Computed values

At the r2SCAN+rVV10 level, a (010)-oriented monoclinic Na4CoO3 surface [Cc, #9] (remark: perhaps lowered by a distortion) shows a γ<sub>surf</sub> of 0.79 J/m².
At the r2SCAN level, Sn<sub>4</sub>RhNi [P4/mmm] shows a bulk modulus B of 103 GPa.